First-principles data

anatase TiO2/GeO2 (100) superlattice, 3 and 1 cation planes in turn, stress-free, space group Pmma, the ideal anatase cell's axes by r²SCAN+rVV10 (remark: this method missed its lab check) → a-axis soft-mode frequency 267 cm-1, soft-mode frequency along the b axis 267 cm-1, soft-mode frequency (E ∥ c) 357 cm-1, soft-mode dielectric strength normalised to the sum over all polar phonons (E ∥ a) 0.56, soft-mode dielectric strength normalised to the sum over all polar phonons (E ∥ b) 0.50, soft-mode dielectric strength normalised to the sum over all polar phonons (E ∥ c) 0.57
a-InZnO (In:Zn = 1:3), Zn atom (bonded to 4 O; 3.96 Å from the defect) at an O vacancy (charge +2; the missing O was bonded to 2 In and 1 Zn; nearest metals In at 2.4 Å, In at 2.4 Å, Zn at 2.7 Å, Zn at 3.0 Å and Zn at 3.4 Å) by r2SCAN meta-GGA (remark: not checked against measurements; a learned potential made the glass; without the cell's charged background, about 0.2 eV higher per unit of positive charge; with the core hole its sign may differ) → initial-state ΔBE(Zn 1s) vs. the Zn mean in the defect-free film 0.08 eV, initial-state chemical shift of the Zn 1s XPS binding energy from the same atom's defect-free value 0.21 eV
the reaction Co(iPr-amd)2(g) + 2 SiH4(g) → CoSi2(s) + 2 CH3CH(CH3)NC(CH3)NC(CH3)CH3(g) + 5 H2(g), iPr-amd: N,N'-diisopropylacetamidinate by r²SCAN+rVV10//rev-vdW-DF2 (remark: this method missed its lab check, putting depositions too far uphill) → electronic contribution to the reaction energy -0.31 eV, Gibbs free energy of reaction at 200 °C and 1 bar partial pressure of each gas -3.31 eV, Gibbs free energy of reaction at 300 °C and 1 bar partial pressure of each gas -3.85 eV, Gibbs free energy of reaction at 400 °C and 1 bar partial pressure of each gas -4.39 eV
gas-phase dissociation PdCl2(tmeda) → PdCl(tmeda) + Cl, tmeda: tetramethylethylenediamine by r²SCAN-D4//ωB97X-D3(BJ) (remark: not checked against measurements) → bond dissociation energy (BDE) at 0 K 3.56 eV
ZnTe (zinc telluride), Sn at the Zn position, net magnetization 0 μB (q = +2), 1 μB (q = +1) by HISS (remark: such values missed their lab check) → vertical emission energy for radiative electron capture at charge state +2 1.31 eV, Franck-Condon photoionization energy for electron release from charge +1 2.05 eV, vertical photoluminescence energy for hole capture at charge +1 0.58 eV, E_opt (vertical), hole photoionization to the valence band from charge +2 1.32 eV
2-atom In cluster on TiN(111) terminated by a complete F layer at the positions of the next N layer, lowest-energy flat-lying configuration by r²SCAN+rVV10 (remark: an idealized termination) → smallest In-In separation within the cluster 3.28 angstrom, d_min(F_surf) 2.49 angstrom, Bader net charge on the supported cluster (positive = electron-deficient) 0.76 e, net spin magnetization of the cluster by Hirshfeld partitioning 1.1 μB, adhesion energy of the cluster to the support, without cluster relaxation energy (positive = attractive) 0.79 eV
WN (tungsten mononitride) in Pm-3m, helium trapped by the nitrogen vacancy, He next to 5 N, including the vacancy's formation, He taken from He gas, removed N referred to the pure element by RPBE on rescaled r²SCAN geometries (remark: not checked against measurements; a site further from the vacancy may bind it more) → E_sol (no ZPE) 4.10 eV, ZPE-corrected solution energy (ZPE from r2SCAN) 4.22 eV
HfO2(001) (monoclinic, clean surface), C atom (bonded to 2 F and C) of intact adsorbed hexafluorobutadiene, adsorbate coverage of 0.95 per nm² by PBEsol ΔSCF on r²SCAN+rVV10 geometries (remark: its lab check passed, but had no case like this; the surface is metastable, as it has a lower form; at best metastable, as a reacted form is lower; a bond of the surface opens) → binding energy Eb of the carbon 1s level with respect to the vacuum level of the surface without adsorbates (calibrated to one measured line) 295.23 eV
a single Ge adatom on Ti(0001) by RPBE (remark: not checked against measurements) → atomic adsorption energy with respect to the isolated atom (negative means binding) -4.248 eV
gas-phase dissociation VH(OEt)3⁻ → VH(OEt)2⁻ + OEt by ωB97M-V//ωB97X-D3(BJ) (remark: not checked against measurements; a structure keeps a stray imaginary mode) → dissociation energy D_0 4.03 eV
β-Si3N4(0001) with 6.0 OH/nm² and 6.0 NH/nm², band of the bend of OH bonded to Si (3 modes per cell) at the reacting site before the step O-H* + HfCl4 → O-HfCl3* + HCl, supercell cross-section 1.5 nm² by DFT (PBEsol) (remark: such values missed their lab check in r2SCAN+rVV10) → harmonic band position averaged over modes with intensities as weights 1039 cm-1
amorphous oxide with a metal composition of In:Ga:Zn = 1:1:4, Zn atom (bonded to 4 O and 1 H; to 4 O without the defect; 1.89 Å from the defect) at an O vacancy with one H 2.1 Å away (charge -1; as H on metal; the missing O was bonded to 1 Ga and 2 Zn; the metals nearest to the vacant site are Ga at 1.5 Å, Zn at 1.6 Å, Zn at 1.9 Å, Ga at 3.3 Å and Zn at 3.4 Å) by r2SCAN meta-GGA (remark: such values missed their lab check; a learned potential made the glass; it may ionize in a larger cell; metals trap two of the electrons, and in HSE06 such forms are almost never as stable as charge +1) → C_Q(⁶⁷Zn) 17.7 MHz, quadrupole asymmetry parameter η 0.40
hydroxylated α-Al2O3(0001) with a bridging OH density of 15.3 nm⁻², band of the bend of OH bonded to two Al (mixed with the rock of CH3 bonded to Si; the 3rd highest in wavenumber of 3 such; 3 modes per cell) at the reacting site before the step O-SiMe3* + AlMe3 → O-AlMe2* + SiMe4 (earlier: SiMe3(NMe2) binds at O-H and loses NMe2 as HNMe2), supercell cross-section 1.4 nm² by r²SCAN+rVV10 (remark: not checked against measurements) → surface-normal component of the infrared intensity per cell 22 km/mol
a-SiO2/r-SnO2(101), Si atom (bonded to 4 O at 1.58 to 1.68 Å; 0.7 Å into the amorphous SiO2 from the interface) in a stack by PBEsol ΔSCF on HSE06 geometries (remark: atoms' shifts narrowly missed their lab check; one small model of the interface; the frozen core made Si's shifts 12% too large in test molecules) → Si 2p core-electron binding energy shift (ΔCEBE), with the a-SiO2 interior average set to zero -0.51 eV, initial-state Si 2p CLS (vs. a-SiO2 interior average) -0.01 eV, final-state contribution to the Si 2p core-level shift relative to the mean line inside the amorphous SiO2 -0.50 eV
4H-silicon carbide, Ge–F complex (Ge_{Si}–F_{C}), 4H polytype, charge +3, on the C site with 4 Si at 1.88 to 1.90 Å and the Si site with 4 C at 1.89 to 1.90 Å, atom: Ge with 3 C at 1.89 Å and 1 F at 2.36 Å, part of the defect by r2SCAN meta-GGA → ground-state partial charge on germanium from Bader analysis 1.50 e
(V_O + 2H) defect near the interface of Al2O3 with the In0.5Ga0.5As(110) substrate, interface 1: top In0.5Ga0.5As(110) face/a-Al2O3, site 0.3 Å into the Al2O3 by HSE06 hybrid DFT (remark: one site in one model; one charge is only metastable; includes a wider rearrangement of the stack; this method missed its lab check) → (+2/+1) charge transition level above the VBM of In0.5Ga0.5As 2.08 eV
amorphous oxide with a metal composition of In:Ga:Zn = 1:1:2, O atom (bonded to 2 In and 1 Ga; 3.57 Å from the defect) at an O vacancy (charge +2; the missing O was bonded to 2 In and 2 Zn; nearest metals Zn at 1.8 Å, In at 2.3 Å, In at 2.3 Å, Zn at 2.8 Å and Ga at 3.3 Å) by r2SCAN meta-GGA (remark: such values missed their lab check; a learned potential made the glass) → ¹⁷O QCC (C_Q) -3.33 MHz, quadrupole asymmetry parameter η 0.66
α-cristobalite SiO2(101) with a single-silanol surface concentration of 4.9 × 10¹⁴ cm⁻², reaction O-TaCl2(OH)2* + H2O → O-TaCl(OH)3* + HCl (co-reactant's ligand exchange; following O-H* + TaCl5 → O-TaCl4* + HCl and then O-TaCl4* + H2O → O-TaCl3(OH)* + HCl and then O-TaCl3(OH)* + H2O → O-TaCl2(OH)2* + HCl; the grafted Ta is bonded to one O and one OH of the surface), slab area 1.63 nm² per cell by transition-state theory on HSE06-D3(BJ)//r²SCAN+rVV10 with a ωB97M-V cluster correction (remark: r2SCAN+rVV10 missed its lab check on barriers; the products lie above the transition state; the saddle may be that of another motion) → base-10 logarithm of the forward reaction rate constant (s⁻¹) from the adsorbed complex at 300 °C 5.9, base-10 logarithm of the forward reaction rate constant (s⁻¹) from the adsorbed complex at 400 °C 7.0
gas-phase formation of SiHF3 and HCl from SiHClF2 and HF by protonolysis by transition-state theory with Eckart tunneling on ωB97M-V//ωB97X-D3(BJ) (remark: this method missed its lab check on rates) → decadic logarithm of the fraction of reactive collisions in the infinite-pressure limit at 100 °C -17.7, decadic logarithm of the fraction of reactive collisions in the infinite-pressure limit at 200 °C -14.9, decadic logarithm of the fraction of reactive collisions in the infinite-pressure limit at 300 °C -13.0, decadic logarithm of the fraction of reactive collisions in the infinite-pressure limit at 400 °C -11.7
clean (110)-oriented AlAs surface, neutral B atom on Al's site, periodic surface cell, 1.36 nm² by r²SCAN+rVV10 → Bader charge of the B atom in the top atomic layer 0.16 e, QTAIM charge of the B atom in the second atomic layer 0.26 e, Bader atomic charge of B in layer 3 0.27 e, q(B), Bader, 4th atomic layer 0.28 e, q_Bader(B), sixth atomic layer 0.28 e
A-lanthana, Y–Ge complex (Y_{La}–Ge_{La}), charge 0, spin 1/2, about Cs symmetry, nucleus: La with 7 O at 2.38 to 2.72 Å, 3.91 Å from the atom with the most spin, mean of 2 alike by r²SCAN on HSE06 geometries (remark: this charge is never the stable one; the isotropic part lacks core polarization) → A_iso(¹³⁹La) 7.41 MHz, b(¹³⁹La) (A∥ = a_iso + 2b) 1.23 MHz
reaction of H3PO4 with Sn(OH)3–OSn(OH)3 (model compound for SnO2) that cleaves the Sn–O linkage in aqueous solution, pathway with the entering group first bound to the metal, at 1 M etchant with 2 more explicit waters by ωB97M-V/SMD//B3LYP-D4 (remark: this method missed its lab check; no saddle was found, so a constrained structure stands in for it; includes the metal's uptake of water; the metal may hold too few waters; forms with a further bridge, which can be much lower, were left out) → electronic energy of TS2 (Sn–O bond formation) relative to separated reactants -170.7 kJ mol⁻¹, electronic energy ΔE of the third TS (rupture of the Sn–O bond) measured from the isolated reactants -138.3 kJ mol⁻¹
amorphous oxide with a metal composition of In:Ga:Zn = 3:1:1, Zn atom (bonded to 4 O; 3.41 Å from the defect) at an O vacancy (charge +2; the missing O was bonded to 2 In and 1 Ga; nearest metals Ga at 2.1 Å, In at 2.2 Å, In at 2.3 Å, In at 3.1 Å and Zn at 3.4 Å) by LAK on r²SCAN geometries (remark: such values missed their lab check; a learned potential made the glass) → C_Q(⁶⁷Zn) 35.6 MHz
clean InP(001)-2×4 with heterodimers, reaction NH3(g) → NH2* + H* (dissociative adsorption; NH2 goes to the In atom and H to the P atom) at the two atoms of one dimer (bare In and bare P), slab area 2.77 nm² per cell by r²SCAN+rVV10 → TS bond length of the new N-In bond 2.17 angstrom, TS bond length of the new H-P bond 1.56 angstrom, TS bond length of the scissile N-H bond 1.64 angstrom, lower bound on the imaginary frequency of the transition state 827 cm-1
a-InZnO (In:Zn = 1:2), O atom (bonded to 2 In and 2 Zn at 1.90 to 2.42 Å), sample 7, generated by quenching, no defect introduced by r²SCAN with semicore states (remark: such values missed their lab check; a learned potential made the glass) → ¹⁷O QCC (C_Q) -2.21 MHz
gaseous Fe(C9H12Br)2 (C9H12Br has SMILES CC(C)(C)[c-]1ccc(Br)c1), from the crystal with space group P21/c, 4 formula units per primitive cell by rev-vdW-DF2 → μ 2.85 D, average Fe-C bond distance 2.035 angstrom
Si(111) slab with every first-layer Si singly terminated by Cl, F atom (in CF2; bonded to C; one of 2 alike) of reacted CF2 (turned into CClF2 (with Cl from the slab, on Si)), adsorbate coverage of 0.87 per nm² by HSE06 ΔSCF on r²SCAN+rVV10 geometries (remark: not checked against measurements; other products may be lower) → F 1s binding energy minus that of F bonded to C in gaseous CF2 -3.45 eV
adsorbate-free Ge(100) with buckled Ge-Ge dimers in a p(2×2) arrangement, Cl atom (bonded to Ge of the surface) of the adsorbed product of the step ZrCl4 → ZrCl3* + Cl*, adsorbate coverage of 0.78 per nm² by HSE06 ΔSCF on r²SCAN+rVV10 geometries (remark: its lab check passed, but had no case like this; the product may have lower forms) → binding energy Eb of the chlorine 2p3/2 level with respect to the vacuum level of the surface without adsorbates (calibrated to one measured line) 203.01 eV
H interstitial in amorphous In-W-O (In:W = 5:1), charge state -1, H forms a hydroxyl on an O with three In neighbours (2.17, 2.24, 2.45 Å), nearest other O 1.67 Å from H by r2SCAN meta-GGA (remark: a learned potential made the glass; this method's wavenumbers just missed their lab check) → calculated harmonic O-H stretch frequency 2836 cm-1, O–H bond distance 1.010 angstrom, QB(H) 0.62 e
the reaction MoCp2* + O* → Mo(cyclo[CCHCHCHCH])(Cp)* + OH* on Mo(111) by rev-vdW-DF2 (remark: this method puts whole depositions too far uphill; an adsorbate's ring lies on the surface, and has nearly left its metal) → reaction energy with each species adsorbed separately 0.28 eV
bare anatase TiO2(101), recoil ejection of O from the surface, 25° off-normal (outward) kick at a random open azimuth to the topmost O with 2 O-Ti bonds to the surface, 9.531 eV, one trajectory, 1.16 nm² cell, 0 K by r²SCAN molecular dynamics → strongest attractive force pulling the oxygen atom back towards the surface 6.15 eV/Å, outward z-displacement of O at max. force 0.64 angstrom, zenith angle of the direction of travel as the ejected O clears the surface 39 degrees, E_kin,∥(O) on clearing the surface 0.34 eV, slab KE as O clears the surface 0.59 eV, max. displacement in the slab as the O gets clear 0.44 angstrom
near-interfacial O vacancy in the HfO2/GaAs(001) heterostructure (Ga-terminated substrate), 1.1 Å into the amorphous HfO2 from interface 2, the lower cation-terminated (001) face of GaAs against HfO2, at a site bonded to 1 Ga + 2 Hf by HSE06 hybrid DFT (remark: one site in one model; one charge is only metastable; includes a wider rearrangement of the stack; the defect moves or rebonds away from this site; not converged with the cell's size; a lower structure may be missing; this method missed its lab check; includes rebonding) → ET,vert(+1→+2) − EV(GaAs) -0.27 eV, ΔQ (+2/+1) 27.5 amu^½ Å